Formula  Space group  System  Method  Remark  Result
gaseous Ru(vtms)(CO)4  -  name: tetracarbonyl(vinyltrimethylsilane)ruthenium  binary-encounter-Bethe (BEB) theory on Hartree-Fock orbitals with an ωB97M-V threshold  not checked against measurements  Maxwellian-averaged ionization rate coefficient at an electron temperature of 2 eV 7.4e-16 m³/s; Maxwellian-averaged ionization rate coefficient at an electron temperature of 3 eV 5.4e-15 m³/s; Maxwellian-averaged ionization rate coefficient at an electron temperature of 5 eV 3.5e-14 m³/s; Maxwellian-averaged ionization rate coefficient at an electron temperature of 10 eV 1.9e-13 m³/s
amorphous InGaZnO_x (In/Ga/Zn molar ratio 1/4/1)  -  O atom (bonded to 2 In, 1 Ga and 1 Zn; 3.45 Å from the defect) at an O vacancy (charge 0; the missing O was bonded to 2 Ga and 1 Zn; nearest metals Ga at 1.5 Å, Ga at 1.6 Å, Zn at 2.2 Å, Zn at 3.6 Å and Zn at 3.6 Å)  DFT (r2SCAN)  such values missed their lab check; a learned potential made the glass  ¹⁷O quadrupolar coupling constant C_Q 3.16 MHz; EFG asymmetry parameter η 0.79
reaction Co(iPr-amd)2(g) + 2 SiH3N(CH3)2(g) → CoSi2(s) + 4 CH2CNCCH(g) + 2 CH3NCH2(g) + 15 H2(g)  -  iPr-amd: N,N'-diisopropylacetamidinate  ωB97M(2) with measured sublimation enthalpies and rev-vdW-DF2's formation energy of the solid  the same calculation in ωB97M-V missed its lab check  change in enthalpy on reaction, ΔH, at 298 K 23.13 eV
a-SiO2 with 4.1 OH/nm²  -  reaction O-H* + O-B(OH)2* → (O)2B(OH)* + H2O (condensation; following O-H* + BCl3 → O-BCl2* + HCl and then O-BCl2* + H2O → O-BCl(OH)* + HCl and then O-BCl(OH)* + H2O → O-B(OH)2* + HCl; the grafted B is bonded to one O of the surface), 1.45 nm² slab cell  transition-state theory on r²SCAN+rVV10  not checked against measurements; one patch of a glass that a learned potential made  log10 of the rate coefficient for crossing the barrier, in s⁻¹, at 100 °C 3.4; log10 of the rate coefficient for crossing the barrier, in s⁻¹, at 200 °C 5.3; log10 of the rate coefficient for crossing the barrier, in s⁻¹, at 300 °C 6.4; log10 of the rate coefficient for crossing the barrier, in s⁻¹, at 400 °C 7.3
Mo(CO)6(a) → Mo(CO)5(a) + CO(a) at the Si-terminated Mo5Si3(110) surface  -  -  harmonic transition-state theory on RPBE//rev-vdW-DF2  -  log10 of the fraction of gas-phase collisions with the surface that lead to reaction at 300 °C -19.2
Ge–Si bond oxidation by aqueous H2O2/HCl in the Ge(OH)3-SiH3 cluster model of SiGe  -  microsolvated by 3 additional waters, 1 M etchant with its components preassociated, oxidation via a stepwise route  LC-ωPBE-D3(BJ)/SMD//B3LYP-D4  this method missed its lab check; no saddle was found, so a constrained structure stands in for it  Gibbs energy of the first transition state relative to the separated reactants (Si-O forms, Ge-Si breaks and H transfer, 25 °C) 28.5 kJ/mol; ΔG(separated reactants → Si-O cleavage TS3) at 25 °C 31.0 kJ/mol
cation-codoped polar orthorhombic ZrO2 containing Sr (6.25% of cation sites) and W (6.25% of cation sites)  -  zero stress, one Zr28Sr2W2O64 special quasirandom structure (SQS)  DFT (r2SCAN)  not checked against measurements; uncertain, as one strain is very soft  bulk modulus K (VRH) 131 GPa; G_VRH 82 GPa
a free-standing (0001) film of 6 cation layers cut from wurtzite (P63mc) AlN  -  2×2 cell, with 2 × (F⁻ added on the positive face and H⁺ added on the negative face) per 33 Å² cell  PBEsol on r²SCAN+rVV10 geometries  not checked against measurements; includes the effect of the field from its faces' net charge; the bare film is only metastable  reaction energy ΔE per +/− charge pair deposited on the surfaces of the adsorbate-free slab, with HF as reactant (negative if downhill) -5.794 eV
fluorinated wurtzite ZnO(10-10) with 11.9 F per nm²  -  Si atom (in Cl2HSi; bonded to H and 2 Cl, and to O of the surface) of reacted SiHCl3 (split into Cl2HSi (on O) and Cl (on Zn)), adsorbed at an areal density of 0.75/nm²  r²SCAN ΔSCF on r²SCAN+rVV10 geometries  its lab check passed, but had no case like this; the surface is metastable, as it has a lower form; other products may be lower  Si 2p3/2 core ionization energy (relative to the vacuum level of the surface with no adsorbate, calibrated using one experimental peak) 109.50 eV
the reaction AlH(EtCp)* → AlH* + (EtCp)* on Al-terminated NiAl(100)  -  -  rev-vdW-DF2  this method puts whole depositions too far uphill; an adsorbate's ring lies on the surface, and has nearly left its metal  reaction energy E_rxn, non-interacting separate adsorbates -0.76 eV
corundum (aluminium oxide)  -  Zn-vacancy pair (ZnAl–VAl), charge -1, spin 3/2, about C1 symmetry, nucleus: O with 3 Al at 1.87 to 1.94 Å, with the most spin  r²SCAN on HSE06 geometries  the ground state is unsure  C_Q(¹⁷O) -11.3 MHz; net spin within the atom's Voronoi cell 0.701 electrons
amorphous InZnO_x (In/Zn = 5/1)  -  O atom (bonded to 4 In; 3.13 Å from the defect) at interstitial H (charge -1; as H on metal; nearest metals In at 1.8 Å, In at 1.9 Å, In at 2.1 Å, Zn at 3.1 Å and In at 3.4 Å)  LAK on r²SCAN geometries  such values missed their lab check; a learned potential made the glass; the structure isn't a minimum in HSE06; usually not the lowest form at this charge  ¹⁷O quadrupolar coupling constant C_Q 2.29 MHz
formation of ScFCl2(H2O) and Sc(OH)3(H2O) from HF and Sc(OH)2(OScCl2(H2O))(H2O) in aqueous solution  -  1 M undissociated species in pure water, implicit solvent only  ωB97M-V/SMD//B3LYP-D4  checked against only a few measurements; the continuum hydrates HF too weakly  ΔG of reaction (25 °C) -19.4 kJ/mol; electronic reaction energy ΔE -0.3 kJ/mol
diamond-cubic Ge  Fd-3m  Bi on Ge's site next to S on Ge's site, at the measured lattice, charge +1, atom: Ge with 1 S at 2.40 Å and 3 Ge at 2.44 to 2.47 Å, 2.4 Å from the defect  r²SCAN ΔSCF  such values missed their lab check; one k-point can split like atoms by about 0.3 eV  Ge 2p binding energy shift with respect to the pristine bulk 0.71 eV; initial-state Ge 2p binding-energy shift with respect to the pristine crystal 0.72 eV; screening contribution to the Ge 2p binding-energy shift with respect to the pristine crystal -0.01 eV
an O vacancy holding one H in amorphous In-Al oxide (In:Al = 2:1)  -  mean over sites, Fermi level at the conduction band minimum, against ½O2 and ½H2  HSE06 (relaxed in HSE06)  a learned potential made the glass; not checked against measurements; some of its traps are shallow in r2SCAN, and may ionise in a larger cell; at some sites another trap is over 1 eV lower  defect formation energy E^f[X^q] for q = -1 4.45 eV
4H-carborundum  -  F-Si pair (FC–SiC), global-minimum configuration found for each charge state  DFT (r2SCAN)  not checked against measurements  (+3/+1) thermodynamic transition level above the valence band edge 0.11 eV; dε(+3/+1)/dP, referenced to the VBM -7 meV/GPa; pressure coefficient of E_C − ε(+3/+1) 9 meV/GPa